DFT results

Formula; Space group; System; Theory; Calculated band gap [eV]; expt.
CuORb; I4/mmm, No. 139; -; HSE06+D3(BJ); 2.8; -
Mg2SSe; P4/mmm; -0.75% uniaxial strain along [110]; HSE06@PBE; 3.1; -
In4Mo; Immm, No. 71; -; r2SCAN meta-GGA; 0.0; -
GeSi; Cm, No. 8; -; GFN1-xTB (tight binding); 0.3; Si0.5Ge0.5 (alloy, amorphous): optical gap = 1.45 eV (film, hydrogenated a-Si,Ge:H, about 50 at.% Ge, glow discharge, Tauc plot)
AuAsP2O7; C2; -; PBE0@PBE; 4.4; -
N3Ta2V; P-6m2, No. 187; -; LDA (VWN); 0.0; -
GaInN8Y6; C2/m, No. 12; -; DFT-LDA; 0.7; -
NbO6Sr2Ti; P4/mmm, No. 123; uniaxial [110] strain of +0.8%; optB88-vdW; 0.0; -
O2SnZn; P4mm, No. 99; at 4 GPa; HSE06 hybrid DFT; 1.5; -
Ag2GaLuO4; P1, No. 1; -; PBEsol0; 3.2; -
TaSe2; -; sheet, on the lattice of TaS2; DFT-LDA; 0.0; -
cubic BaTiO3; Pm-3m; +2.4% biaxial strain in the (001) plane; GW (G0W0 from PBE); 2.8; unstrained BaTiO3 (Pm-3m): band gap = 3.41 eV (thermal gap from high-temperature equilibrium conductivity (above 600 C), conductivity minimum vs PO2)
AsIn6P5; Cm, No. 8; -; r2SCAN meta-GGA; 0.7; -
Ca2NbO6Ru; I4/m, No. 87; -; revPBE; 0.0; -
strontium aluminum tantalate; P4/mmm, No. 123; [001]–[100] shear strain: +3.6%; HSE06 hybrid DFT; 2.4; -
IRbSe4; F-43m, No. 216; -; DFT (PBEsol); 0.0; -
C3V2W; I4/mmm, No. 139; -; AM05; 0.0; -
HfNi5; F-43m; -; SCAN; 0.0; -
PbSnTe2; R-3m, No. 166; -; HSE06 hybrid DFT; 0.5; -
GaN6Sc5; C2/m, No. 12; -; r2SCAN meta-GGA; 0.7; -
wurtzite magnesium monoxide; -; -; HSEsol; 4.9; MgO (phase not stated): band gap = 7.8 eV (bulk value, approximate)
Co3Pd; C2/m; -; DFT (PBE); 0.0; -
tetragonal hafnium(IV) oxide; -; under biaxial strain of +2% in the (001) plane, other dimensions fixed; GW (G0W0 from PBE); 5.8; unstrained HfO2 (monoclinic, P21/c): band gap = 5.7 eV
AsGaInN; R3m, No. 160; uniaxial ε_[0001] = +2%, ε_⊥ = 0; r2SCAN meta-GGA; 0.0; -
FeSO4; Cmcm; -; r2SCAN meta-GGA; 0.5; -
Cl3P3Sb2V2; Pmm2, No. 25; at 0.5 GPa; AM05; 0.0; -
tantalum monosulfide; P-6m2, No. 187; -; DFT (PBEsol); 0.0; -
AlGa5P6; Cm, No. 8; uniaxial [010] strain of -1%; DFT (PBEsol); 1.5; -
BiSbS3; -; sheet; r²SCAN+D4; 1.1; -
GeSiC2; P-4m2; -; GW (G0W0 from LDA); 2.4; -
Cs2AgYCl6; Fm-3m; +3% uniaxial strain along [001]; HSE06@PBE; 5.3; -
Ti2Sn; P63/mmc; at 10 GPa; SCAN; 0.0; -